crystal; system; theory; computed Eg^dir [eV]
melilite-type Sr2MgGe2O7; uniaxial [001] strain of +1%; HSE06@PBE; 5.535